According to rev-vdW-DF2//r²SCAN+rVV10, the reaction O-Mn(C5H5)* + HCOOH → O-Mn(O2CH)* + CpH (co-reactant's ligand exchange; following O-H* + MnCp2 → O-Mn(C5H5)* + CpH; the grafted Mn is bonded to one O and one OH of the surface) on OH-terminated α-cristobalite SiO2(101), 4.9 single SiOH/nm² (lateral cell area of 1.63 nm²) (remark: r2SCAN+rVV10 missed its lab check on barriers; the reference surface isn't in its lowest form; the reference surface relaxed to a lower form; the surface rearranged as it relaxed) has an Ea (relative to the adsorbed state) of 0.35 eV, a TS energy vs. separated reactants of -0.55 eV, a reverse activation barrier measured from the adsorbed final state of 0.51 eV and an overall reaction barrier, maximum energy rise from any state to a subsequent state, including product desorption of 0.61 eV.